Computed values

Task: estimate the PET-MAD-S 1.6 (machine-learned potential) result for InCu in P6_3/mmc.
Answer: average volume per atom 18.6 A^3/atom

Task: estimate the PBEsol result for Ti2CN in Pnnm (on the lattice of Zr2CN).
Answer: D(E) averaged from about 0.2 eV below to about 0.2 eV above EF 0.431 states/eV per atom

Task: estimate the WC result for Mg3GeS4 in I-42m.
Answer: calculated band gap 1.18 eV

Q: What does HSE12s give for In2Al3P4As in R3m (on the lattice of In2Ga3P4As)?
A: The calculated band gap is 1.28 eV.